Simulation summary

Crystal, Symmetry, Theory, Energy relative to the composition-weighted average of Zr2FePtSb2 and Zr2FePtAs2 in their I-42d forms [meV atom⁻¹]
As1 Fe2 Pt2 Sb3 Zr4, No. 5, MACE-MPA-0 (machine-learned potential), 10.99